Computed values

TaW3S4Se4 [Pmm2], As substituting for Se (next to 3 W), 1 in 8
functional: rev-vdW-DF2
substitutional energy: 1.54 eV